{"compound": "Zr2RhNiCu2In2", "space_group": "P-4m2, No. 115", "method": "r2SCAN+rVV10", "D(E) averaged from about 0.2 eV below to about 0.2 eV above EF [states/eV per atom]": 0.596}